Q: What does DFT-LDA give for BiSbS2Te in No. 10?
A: The volume per atom is 26 A^3/atom.

Task: estimate the LDA (VWN) result for ordered ZrS1.5Te0.5 in No. 156.
Answer: electronic DOS in a window of about ±0.2 eV centered on the Fermi energy 0.253 states/eV per atom

Task: estimate the HSE06 hybrid DFT result for Ti3MoSi2 in No. 123 (remark: doubtful: it includes the strain energy of another functional's geometry).
Answer: E_f -0.5 eV atom⁻¹

Task: estimate the rigid-ion Morse (force field) result for Ruddlesden-Popper Sr2TiO4 in I4/mmm (+1.5% shear strain between [001] and [110]).
Answer: elastic strain energy 0.472 meV/atom and τ 0.731 GPa